formula & symmetry & system & theory & result & experiment \\
\hline
orthorhombic BaPt$_{2}$Ga$_{3}$ & Cmcm & - & DFT (r2SCAN) & density 10.21 g/cm³; energy above competing phases 34 meV/atom; cohesive energy 4.44 eV/atom; states at Fermi level 0.37 per eV per atom & - \\
Li2SbF5 & Cm & - & DFT (r2SCAN) & density 3.48 g/cm³; energy above competing phases 24 meV/atom; cohesive energy 4.07 eV/atom & - \\
orthorhombic BaCdS$_{2}$ & Pnma & - & DFT (r2SCAN) & density 4.77 g/cm³; energy above competing phases 17 meV/atom; cohesive energy 3.87 eV/atom & - \\
orthorhombic CaTa$_{2}$N$_{4}$ & Cmcm & - & DFT (r2SCAN) & density 9.14 g/cm³; energy above competing phases -32 meV/atom; cohesive energy 6.70 eV/atom & - \\
hexagonal CsTbS$_{2}$ & P6$_{3}$/mmc & - & r2SCAN+rVV10 & density 5.14 g/cm³; energy above competing phases -157 meV/atom & - \\
high-temperature clinoenstatite (MgSiO3) & C2/c & - & DFT (r2SCAN) & density 3.11 g/cm³; energy above competing phases 7 meV/atom; cohesive energy 6.03 eV/atom & MgSiO3 (enstatite, Pbca): density = 3.19 g/cm³ (initial density before shock) \\
rhombohedral MgAl$_{2}$As$_{2}$ & R$\bar{3}$m & - & DFT (r2SCAN) & density 3.54 g/cm³; energy above competing phases 124 meV/atom; cohesive energy 3.40 eV/atom & - \\
orthorhombic Ba$_{3}$Sn$_{5}$ & Cmcm & - & DFT (PBEsol) & density 6.22 g/cm³; energy above competing phases -23 meV/atom; states at Fermi level 0.51 per eV per atom & - \\
tetragonal Ba$_{2}$V$_{5}$O$_{9}$ & P4/mmm & NSP calculation & DFT (r2SCAN) & density 6.21 g/cm³; cohesive energy 6.02 eV/atom; states at Fermi level 0.272 per eV per atom & - \\
Zr5B6 & Cmmm & - & DFT (r2SCAN) & density 6.22 g/cm³; energy above competing phases 49 meV/atom; cohesive energy 6.78 eV/atom; states at Fermi level 0.45 per eV per atom & - \\
rhombohedral copper aluminum dioxide (CuAlO$_{2}$) & R$\bar{3}$m & - & DFT (r2SCAN) & density 5.51 g/cm³; cohesive energy 5.29 eV/atom & density = 5.104 g/cm³ (rhombohedral, X-ray) \\
tetragonal rhodium(IV) oxide (RhO$_{2}$) & P4$_{2}$/mnm & - & DFT (PBEsol) & density 7.30 g/cm³; energy above competing phases -264 meV/atom; states at Fermi level 0.58 per eV per atom & density = 7.2 g/cm³ \\
orthorhombic Ca$_{3}$Cu$_{6}$Sn$_{5}$ & Immm & - & r2SCAN+rVV10 & density 6.65 g/cm³; energy above competing phases 13 meV/atom; cohesive energy 3.83 eV/atom; states at Fermi level 0.35 per eV per atom & - \\
rhombohedral ZnTi$_{6}$N$_{4}$ & R$\bar{3}$m & - & DFT (r2SCAN) & density 5.37 g/cm³; energy above competing phases 33 meV/atom; cohesive energy 5.95 eV/atom; states at Fermi level 0.52 per eV per atom & - \\
Cs3Mg2Cl7 & I4/mmm & - & r2SCAN+rVV10 & density 3.37 g/cm³; energy above competing phases 5 meV/atom; cohesive energy 3.61 eV/atom & - \\
orthorhombic BaZnGeS$_{4}$ & I222 & - & DFT (r2SCAN) & density 3.70 g/cm³; energy above competing phases 9 meV/atom; cohesive energy 3.97 eV/atom & - \\
cubic double perovskite Ba$_{2}$YBiO$_{6}$ & - & - & r2SCAN+rVV10 & density 7.03 g/cm³; energy above competing phases 7 meV/atom; cohesive energy 5.56 eV/atom & - \\
MgNiMn3O8 & P63mc & - & r2SCAN+U & density 4.74 g/cm³; energy above competing phases 24 meV/atom & - \\
GdZn & Pm-3m & - & DFT (r2SCAN) & density 8.03 g/cm³; energy above competing phases -13 meV/atom; cohesive energy 3.09 eV/atom; states at Fermi level 0.62 per eV per atom & density = 7.923 g/cm³ (CsCl type, powder, 302 K, X-ray diffraction) \\
triclinic K$_{2}$Ca$_{4}$USi$_{4}$O$_{16}$ & P$\bar{1}$ & - & DFT (r2SCAN) & density 3.59 g/cm³; energy above competing phases 3 meV/atom; cohesive energy 6.12 eV/atom & - \\
full-Heusler LiIrGa$_{2}$ & - & - & r2SCAN+rVV10 & density 10.37 g/cm³; energy above competing phases -13 meV/atom; cohesive energy 4.35 eV/atom; states at Fermi level 0.35 per eV per atom & - \\
Tb2In3Pb3 & P4mm & - & r2SCAN+rVV10 & density 10.22 g/cm³; energy above competing phases 9 meV/atom; states at Fermi level 0.47 per eV per atom & - \\
2H-AuAlO$_{2}$ & P6$_{3}$/mmc & - & r2SCAN+rVV10 & density 9.63 g/cm³; energy above competing phases 19 meV/atom; cohesive energy 5.44 eV/atom & - \\
TbMnO3 & Pnma & - & r2SCAN+U & density 7.60 g/cm³; energy above competing phases -37 meV/atom & - \\